Simulation summary

Task: estimate the DFT (PBEsol) result for RbCsI2 (space group P4/mmm, tetragonal).
Answer: CBM effective mass 0.27 mₑ

Q: What does r2SCAN meta-GGA give for Ga7PSb6 (space group I-4m2, tetragonal)?
A: The CBM effective mass is 0.03 mₑ.

Task: estimate the r²SCAN+rVV10 result for BiNbO5 (space group P4/n, tetragonal).
Answer: CBM effective mass 0.49 mₑ

Task: estimate the DFT (PBEsol) result for AuBa2O2Cl (space group R-3m, rhombohedral).
Answer: CBM effective mass 0.66 mₑ

Task: estimate the PBEsol+D3(BJ) result for K2TeBr3Cl3 (space group Cm, monoclinic) (remark: doubtful).
Answer: CBM effective mass 0.62 mₑ

Q: What does HISS give for Pt2RbCsFr2H4 (space group Amm2, orthorhombic)?
A: The CBM effective mass is 0.44 mₑ.

Q: What does TASK give for Pb2TlRbCl6 (space group R3, rhombohedral)?
A: The CBM effective mass is 0.89 mₑ.

Q: What does r²SCAN+D4 give for ZnCd2BeTe4 (space group R3m, rhombohedral)?
A: The CBM effective mass is 0.13 mₑ.

Q: What does DFT (PBEsol) give for B6NP5 (space group Pmm2, orthorhombic)?
A: The CBM effective mass is 0.40 mₑ.

Task: estimate the DFT (PBEsol) result for AlCd2LiSe4 (space group I-4, tetragonal).
Answer: CBM effective mass 0.16 mₑ

Task: estimate the r2SCAN meta-GGA result for AlB3SbAs3 (space group Pm) (remark: doubtful).
Answer: CBM effective mass 0.28 mₑ

Q: What does DFT-LDA give for Tl2PbSe2O8 (space group R-3m, rhombohedral)?
A: The CBM effective mass is 0.52 mₑ.

Q: What does DFT (PBEsol) give for BiLaRbKSe4 (space group P2/m, monoclinic) (remark: doubtful)?
A: The CBM effective mass is 0.29 mₑ.

Q: What does DFT (PBEsol) give for AgMgCsTe2 (space group I-4m2, tetragonal)?
A: The CBM effective mass is 0.17 mₑ.

Q: What does vdW-DF-cx give for B2NP (space group I-42d, tetragonal)?
A: The CBM effective mass is 0.34 mₑ.

Task: estimate the DFT (PBEsol) result for InHgCsCl6 (space group P312, trigonal).
Answer: CBM effective mass 0.64 mₑ